Calculated properties

Compound  Symmetry  Theory  Remark  Result
monoclinic Mo₃Na₂Te₃O₁₆  C2  G0W0 with the Bethe-Salpeter equation (from r2SCAN)  -  energy of the lowest direct exciton by G0W0 and the Bethe-Salpeter equation 3.46 eV; theoretical binding energy of the exciton that the optical gap counts 0.91 eV
scheelite-type ZrGeO₄  -  G0W0 with the Bethe-Salpeter equation (from r2SCAN)  -  energy of the lowest direct exciton by G0W0 and the Bethe-Salpeter equation 5.77 eV; theoretical binding energy of the exciton that the optical gap counts 0.67 eV
double perovskite ScCa₂SbO₆  -  G0W0 with the Bethe-Salpeter equation (from r2SCAN)  -  energy of the lowest direct exciton by G0W0 and the Bethe-Salpeter equation 6.08 eV; theoretical binding energy of the exciton that the optical gap counts 0.80 eV
Ba2BiInS5  Cmc21  G0W0 with the Wannier-Mott model (from r2SCAN)  with the binding by the Wannier-Mott model  energy of the lowest direct exciton by G0W0 and the Bethe-Salpeter equation 2.98 eV
tetragonal ordered Mg₀.₈Zn₀.₂O  I4/m  G0W0 with the Bethe-Salpeter equation (from r2SCAN)  -  energy of the lowest direct exciton by G0W0 and the Bethe-Salpeter equation 6.52 eV; theoretical binding energy of the exciton that the optical gap counts 0.40 eV
orthorhombic Zn₂BaO₃  Immm  G0W0 with the Wannier-Mott model (from r2SCAN)  with the binding by the Wannier-Mott model  energy of the lowest direct exciton by G0W0 and the Bethe-Salpeter equation 3.94 eV
orthorhombic CdSiN₂  Pna2₁  G0W0 with the Wannier-Mott model (from r2SCAN)  with the binding by the Wannier-Mott model  energy of the lowest direct exciton by G0W0 and the Bethe-Salpeter equation 3.52 eV
InB3O6  C2  G0W0 with the Bethe-Salpeter equation (from r2SCAN)  -  energy of the lowest direct exciton by G0W0 and the Bethe-Salpeter equation 6.20 eV; theoretical binding energy of the exciton that the optical gap counts 0.90 eV
rhombohedral Al₄C₃  -  G0W0 with the Wannier-Mott model (from r2SCAN)  with the binding by the Wannier-Mott model  energy of the lowest direct exciton by G0W0 and the Bethe-Salpeter equation 3.06 eV
triclinic ordered Hf₀.₂₅Zr₀.₇₅O₂  P1  G0W0 with the Bethe-Salpeter equation (from r2SCAN)  -  energy of the lowest direct exciton by G0W0 and the Bethe-Salpeter equation 5.47 eV; theoretical binding energy of the exciton that the optical gap counts 0.64 eV
tetragonal Ca₃BN₃  P4/mmm  G0W0 with the Wannier-Mott model (from r2SCAN)  -  energy of the lowest direct exciton by G0W0 and the Bethe-Salpeter equation 1.59 eV
rock-salt SrS  Fm-3m  G0W0 with the Bethe-Salpeter equation (from r2SCAN)  -  energy of the lowest direct exciton by G0W0 and the Bethe-Salpeter equation 4.60 eV; theoretical binding energy of the exciton that the optical gap counts 0.34 eV
ilmenite-type SnMgO₃  R-3  G0W0 with the Bethe-Salpeter equation (from r2SCAN)  -  energy of the lowest direct exciton by G0W0 and the Bethe-Salpeter equation 5.25 eV; theoretical binding energy of the exciton that the optical gap counts 0.34 eV
cubic Sc₂Ge₂O₇  Fd-3m  G0W0 with the Bethe-Salpeter equation (from r2SCAN)  -  energy of the lowest direct exciton by G0W0 and the Bethe-Salpeter equation 5.69 eV; theoretical binding energy of the exciton that the optical gap counts 0.85 eV
monoclinic NbAlO₄  -  G0W0 with the Bethe-Salpeter equation (from r2SCAN)  -  energy of the lowest direct exciton by G0W0 and the Bethe-Salpeter equation 4.91 eV; theoretical binding energy of the exciton that the optical gap counts 1.24 eV
tetragonal scheelite VBiO₄  -  G0W0 with the Bethe-Salpeter equation (from r2SCAN)  -  energy of the lowest direct exciton by G0W0 and the Bethe-Salpeter equation 3.26 eV; theoretical binding energy of the exciton that the optical gap counts 0.31 eV
orthorhombic Sn₂SrO₃  Pcca  G0W0 with the Bethe-Salpeter equation (from r2SCAN)  -  energy of the lowest direct exciton by G0W0 and the Bethe-Salpeter equation 3.34 eV; theoretical binding energy of the exciton that the optical gap counts 0.56 eV